Crystal  Symmetry  System  Functional  Remark  Result
hexagonal NbPtCu  P-6m2  neutral V_Pt defect, 36-atom supercell, elemental reference states  r²SCAN+SOC  doubtful  E_f 2.14 eV
tetragonal TaPt8  I4/mmm  (0 0 1) surface plane, 3.9 Å slab  hybrid DFT (HSE06)  -  calculated bandgap 0.00 eV
monoclinic Na2YInSe4  P2/m  -  DFT (LDA)  -  calculated bandgap 0.55 eV
tetragonal Cu4CrSe4  I-42m  W_Cr defect, 1-in-4 replacement  PBEsol+DMFT  -  largest persistent d-electron local moment in the paramagnet 3.370 μ_B; max. d-shell μ_inst 3.663 μ_B
LiLaSn2  Cmcm  -  DFT (r2SCAN)  -  calculated bandgap 0.00 eV
monoclinic PbMn2I6  C2/m  -  r²SCAN+D3(BJ)  -  net magnetization 1.11 μB per atom
Rh2PtNi  P4/mmm  -  DFT-PBEsol  doubtful: the average over energy may be far from the value at the Fermi level itself, and can even change the other way  spin polarisation near the Fermi level -18.38 %
rhombohedral Ga4AlN2P3  R3m  -  hybrid DFT (HSE06)  -  average DOS within approximately ±0.2 eV of the Fermi level 0.020 states/eV per atom
RuCoCu2Al5  Imm2  (010) surface, 6.2 Å film  DFT (r2SCAN)  doubtful  workfunction 4.37 eV
tetragonal Hf2NiAg3  P4mm  (1 1 0) surface plane, 4.8 Å slab  hybrid DFT (HSE06)  -  calculated bandgap 0.00 eV
Al2SnO5  Cmcm  V substituting for Sn, 1 in 6  DFT (r2SCAN)  -  net spin magnetisation per cell 1 μ_B; maximum spin magnetic moment on a single atom 0.838 μ_B
monoclinic Pb4SnSe2Te3  C2/m  (0 1 0) surface plane, 6.7 Å slab  DFT-PBEsol  -  surface formation energy 0.51 J/m2
orthorhombic V3NiPt  Cmcm  -  DFT (r2SCAN)  -  average volume per atom 13.0 Å³ per atom
trigonal BaAlP2O8  P-3m1  -  hybrid DFT (HSE06)  -  formation energy per atom -2.57 eV/atom
rhombohedral KInCl3  R3  Ga_In defect (site 1 of 2), 1-in-8 replacement  SevenNet-0 (machine-learned potential)  -  substitution energy E_sub 0.25 eV
hexagonal Ba4Mg2RhCu  P-6m2  neutral V_Mg defect (next to 3 Rh), 32-atom supercell, elemental reference states  hybrid DFT (HSE06)  doubtful: it includes the strain energy of another functional's geometry  E_f 0.83 eV